r²SCAN+D3(BJ) predicts that C10H6F6N2O2 [P-1, No. 2] (remark: doubtful) has an orientationally averaged effective hole mass (harmonic average) of 6.496 m_e. vdW-DF-cx predicts that C12H4N2Te2 [P-1, No. 2] (remark: doubtful) has an orientationally averaged effective hole mass (harmonic average) of 3.303 m_e. DFT (r2SCAN) predicts that Ba3SnO5 [P-43m] (on the lattice of Ba3GeO5) (remark: doubtful) has an orientationally averaged effective hole mass (harmonic average) of 1.061 m_e. DFT (r2SCAN) gives Na2AlGaSSe3 [P1, No. 1] an orientationally averaged effective hole mass (harmonic average) of 0.644 m_e. DFT (r2SCAN) gives Cs2KCoC6N6 [Fm-3m] (remark: doubtful) an orientationally averaged effective hole mass (harmonic average) of 6.697 m_e. optB88-vdW predicts that Bi4SSeTe4 [Cm, No. 8] has an orientationally averaged effective hole mass (harmonic average) of 0.175 m_e. DFT (r2SCAN) predicts that thortveitite (Sc2Si2O7) (at 7.5 GPa) has an orientationally averaged effective hole mass (harmonic average) of 2.702 m_e. rev-vdW-DF2 gives P2O3 [P21/m, No. 11] (remark: doubtful) an orientationally averaged effective hole mass (harmonic average) of 2.805 m_e. AM05 predicts that anticotunnite Li2O (+3% biaxial strain in the (100) plane, other dimensions held) has an orientationally averaged effective hole mass (harmonic average) of 1.536 m_e. DFT (r2SCAN) gives the sodium lanthanum tin oxide NaLaSn2O6 [P4/mmm, No. 123] (remark: doubtful) an orientationally averaged effective hole mass (harmonic average) of 1.948 m_e. r²SCAN+rVV10 gives ordered Sc0.6Al0.4N [I-4m2, No. 119] an orientationally averaged effective hole mass (harmonic average) of 1.838 m_e. DFT (LDA) gives Zn2OCl2 [Fddd, No. 70] (+1% uniaxial strain along [001]) an orientationally averaged effective hole mass (harmonic average) of 1.465 m_e. r²SCAN+D3(BJ) predicts that GeH3BCl5PPb [P21/m, No. 11] (at 1 GPa) (remark: doubtful) has an orientationally averaged effective hole mass (harmonic average) of 2.698 m_e. DFT (r2SCAN) gives Pb2GaO3Br [P4/nmm, No. 129] (at 9 GPa) an orientationally averaged effective hole mass (harmonic average) of 0.687 m_e. rev-vdW-DF2 predicts that SiCl4 [I-43m, No. 217] (at 1 GPa) has an orientationally averaged effective hole mass (harmonic average) of 1.634 m_e and a median optical excitation energy of 9.805 eV. DFT (r2SCAN) gives LiAuH2S2 [Pm, No. 6] (at 9 GPa) an orientationally averaged effective hole mass (harmonic average) of 0.326 m_e. TASK gives ordered InAs0.2Sb0.8 [I-4, No. 82] (remark: doubtful: the gap is so narrow that the bands may be inverted) an orientationally averaged effective hole mass (harmonic average) of 0.045 m_e. LAK predicts that YLuH2O2S2 [Pm] has an orientationally averaged effective hole mass (harmonic average) of 1.046 m_e. TASK gives La6SiC2I6 [C2/m, No. 12] (remark: doubtful) an orientationally averaged effective hole mass (harmonic average) of 2.912 m_e. rev-vdW-DF2 gives ordered Cd0.375Hg0.625O [P1, No. 1] (at 8 GPa) (remark: doubtful) an orientationally averaged effective hole mass (harmonic average) of 1.050 m_e. vdW-DF3-opt1 predicts that C7H4I2O [P21, No. 4] has an orientationally averaged effective hole mass (harmonic average) of 0.964 m_e. GAM gives Ga2BN3 [Imm2, No. 44] (at 7.5 GPa) an orientationally averaged effective hole mass (harmonic average) of 0.499 m_e. GLLB-SC gives CBr3F [Pnma, No. 62] (at 1.5 GPa) (remark: doubtful) an orientationally averaged effective hole mass (harmonic average) of 2.878 m_e. DFT (LDA) gives Sn3Br4I2 [P-3m1] (remark: doubtful) an orientationally averaged effective hole mass (harmonic average) of 1.381 m_e.